xenotime erbium(III) phosphate, S incorporated on the O sublattice, in the growth limit that most favours this defect; r2SCAN with HSE06 band edges (remark: further charges may be stable); E$_{f}$(q = -2, E$_{F}$ = E$_{VBM}$) 14.59 eV
hexagonal Mn3Sn [P63/mmc], Mn and Sn on each other's sites, charge: 0; r²SCAN; formation energy of a pair of neighbouring anti-site defects 0.94 eV
trigonal Ti$_{3}$CrC$_{2}$As$_{2}$(10$\bar{1}$2) [#156], outermost layer TiAs, subsurface a half-occupied layer of C, TiAs and Ti; r²SCAN; work function Φ 4.80 eV
orthorhombic HoMnSi(100) [#62], outermost layer Si, subsurface Mn; r²SCAN; vertical relaxation of surface silicon (negative towards the centre of the slab) -0.16 Å
alpha-copper(I) gallium oxide, C incorporated on the O sublattice; HSE06 (remark: further charges may be stable); acceptor level (0/−) above E$_{v}$ 0.99 eV; acceptor level (0/−) below E$_{c}$ 1.46 eV; double acceptor level (−/2−) above E$_{v}$ 1.58 eV; double acceptor level (−/2−) below E$_{c}$ 0.87 eV
rhombohedral Na$_{4}$HgP$_{2}$ [#166], Hg self-interstitial, in the growth limit that most favours this defect; r2SCAN+rVV10 with HSE06 band edges; E$_{f}$(q = +2, E$_{F}$ = E$_{VBM}$) 0.17 eV; E$_{f}$(q = +1, E$_{F}$ = E$_{VBM}$) 0.52 eV; E$_{f}$(q = 0, E$_{F}$ = E$_{VBM}$) 0.60 eV
tetragonal Cu$_{2}$MgO$_{4}$ [#88], C incorporated on the O sublattice; r2SCAN with HSE06 band edges (remark: further charges may be stable); unpaired electron count at charge +3 1; unpaired electron count at charge +1 1
bixbyite diindium trioxide, Mg incorporated on the In sublattice adjacent to Zn incorporated on the In sublattice; HSE06 (remark: the host may rearrange around Mg_In–Zn_In(+1)); spin magnetic moment in the +1 charge state 1 μ_B
orthorhombic CaZn$_{2}$ [#74]; r²SCAN; ΔH$_{f}$ -0.32 eV/atom; vs experimental value: formation enthalpy = -22.5 kcal/mol (298 K)
monoclinic Sr$_{2}$MgTeO$_{6}$ [#12], Mg-on-Te antisite; r2SCAN with HSE06 band edges (remark: further charges may be stable); zero-phonon transition energy for electron capture by the q = -1 defect 2.66 eV; reorganization energy for electron capture by the q = -1 defect 0.77 eV; average phonon energy ⟨ħω⟩ for electron trapping at a defect of charge -1 47 meV; lower bound on the electron–phonon coupling strength (Huang–Rhys S) for electron capture at defect charge -1 16.4; classical barrier for nonradiative electron capture in the -1 charge state 1.16 eV; emission peak energy for radiative electron capture in charge state -1 1.89 eV
Ba$_{3}$Mn$_{1.5}$V$_{0.5}$O$_{8}$ [#166], random mixed crystal; r2SCAN+U; mean nearest-neighbour Mn–O distance 1.69 Å; mean nearest-neighbour V–O distance 1.71 Å
orthorhombic SrCuScSe$_{2}$S [#63], Sr-site vacancy, in the growth limit that most favours this defect; r2SCAN with HSE06 band edges (remark: further charges may be stable); formation energy (E$_{F}$ = E$_{g}$/2) -0.08 eV
triclinic YVSe$_{2}$S$_{2}$ [#2]; r2SCAN+rVV10; exfoliation energy per unit area 16.3 meV/Å²; layer exfoliation energy (ΔE$_{exf}$) 60 meV/atom; depth of the monolayer valence band maximum below the vacuum level 6.59 eV; monolayer electron affinity 5.25 eV
tetragonal UMn$_{2}$Si$_{2}$(001) [#139], outermost layer a half-occupied layer of U, subsurface Si; r²SCAN; work function Φ 3.18 eV
orthorhombic scandium orthoarsenate(011) [#63], outermost layer 4 O, subsurface As; r²SCAN; E$_{surf}$ 0.68 J/m²
Ti6Ga2O [Fm-3m], (100) surface, ending in Ti4O over Ti2Ga2 and, on the other side, ending in Ti2Ga2 over Ti4O; r²SCAN; surface energy γ̄ (mean of top and bottom surfaces) 1.94 J/m²; half the trace of the mean surface stress tensor (tensile positive) 2.8 N/m
orthorhombic HgCd$_{2}$SeS$_{2}$(100) [#36], outermost layer CdS, subsurface CdS and, on the other side, outermost layer HgSe, subsurface CdS; r2SCAN+rVV10; surface energy γ̄ (mean of top and bottom surfaces) 0.39 J/m²; half the trace of the mean surface stress tensor (tensile positive) 0.3 N/m
Ca3AsBr3 [Pm-3m], (310) surface, ending in CaAs (out of CaAsBr) over half a plane of Ca2Br2, CaAs (out of CaAsBr) and Ca2Br2, from the bulk band edges; HSE06; E$_{vac}$ − E$_{CBM}$ 2.48 eV
orthorhombic perovskite barium metatitanate, Cl incorporated on the O sublattice, Wyckoff 4e, x = 0.5, y = 0.24, z = 0.27; HSE06 (remark: further charges may be stable; By its imaginary polar vibration the perfect crystal would distort at 0 K, and these numbers are for the undistorted form); ZPL for capture of a valence-band hole (initial charge state 0) 3.36 eV; structural relaxation energy after a defect of charge 0 captures a hole 0.94 eV; mean energy of the phonons coupled to hole capture by a centre of charge 0 80 meV; lower limit of the Huang-Rhys parameter for hole capture at q = 0 11.7; classical hole capture barrier (q = 0) 1.55 eV; emission peak energy for radiative hole capture in charge state 0 2.42 eV
trigonal MgZn$_{4}$S$_{5}$(11$\bar{2}$0) [#156], outermost layer MgZn$_{4}$S$_{5}$, subsurface MgZn$_{4}$S$_{5}$, from the bulk band edges; HSE06; ionisation energy 6.69 eV
monoclinic YSc$_{5}$N$_{6}$ [#12], neutral Y-site vacancy, in the yttrium-rich limit; r²SCAN; E$_{f}$ 8.02 eV
trigonal CaSc$_{2}$S$_{3}$(10$\bar{1}$1) [#164], outermost layer a half-occupied layer of Ca, subsurface S; r²SCAN; mean in-plane tensile surface stress 0.8 N/m
calcite-type vanadium(III) borate [#167], neutral B-site vacancy, in the boron-rich limit; r2SCAN+U; E$_{f}$ 4.89 eV
tetragonal Gd$_{2}$BiO$_{2}$ [#139], isolated Ca solute atom; r²SCAN (remark: it replaces Gd); solution energy referenced to the solute chemical potential at saturation 0.27 eV; ΔV 4.5 Å³ per solute atom